P-6m2 TaN(11-20) on I-42d AgInS2(103), fit 2 was studied in r²SCAN+rVV10 (remark: this method failed a lab check: work of separation), where its work of separation equals 2.53 J/m2.